Computed values

Calculations on B<sub>5</sub>PBi<sub>2</sub>Sb<sub>2</sub> in #44 with mBEEF yield a volume per atom of 17 Å^3/atom.
With LDA, we obtain for Sc<sub>2</sub>GeSe<sub>4</sub> in #227 a volume per atom of 25 Å^3/atom.